Calculated properties

| compound | case | method | zero-point vibrational energy (ZPVE) [eV] |
|---|---|---|---|
| gaseous SiH3⁻ | singlet, anion of: silyl radical | ωB97X-D3(BJ) | 0.534 |
| gaseous Se(NH2) | name: amidoselenium | ωB97X-D3(BJ) | 0.672 |